Computed values

Within GFN1-xTB (tight binding), tetragonal Al₃PAs₂ (I4̄m2, tetragonal) (under biaxial strain of +1% in the (001) plane) is found to have an atomic volume of 22 Å^3/atom.
trigonal La₃Te₂S (P3̄m1, trigonal) (under 2 GPa pressure) was studied in PET-OMat-S (machine-learned potential), where its atomic volume equals 30 Å^3/atom.
rhombohedral ordered Ge₀.₅Si₀.₅C (R3m, rhombohedral) (under 20 GPa pressure) was studied in r²SCAN, where its atomic volume equals 11 Å^3/atom.
Within PET-OMat-S (machine-learned potential), YNiAl2 (Cmcm) is found to have an atomic volume of 18 Å^3/atom.
Within PET-OMAD-S+D3(BJ) (machine-learned potential), rhombohedral Al₅NP₄ (R3m, rhombohedral) is found to have an atomic volume of 18 Å^3/atom.
orthorhombic InB₄N₅ (Imm2, orthorhombic) was studied in SevenNet-0 (machine-learned potential), where its atomic volume equals 7 Å^3/atom.
cubic Lu-Al compound LuAl (Pm3̄m, cubic) ([001] axis strained uniaxially by +1.6%) was studied in r²SCAN, where its atomic volume equals 21 Å^3/atom.
Within r²SCAN, hexagonal Mo₄SiC₂P (P6̄m2, hexagonal) is found to have an atomic volume of 13 Å^3/atom.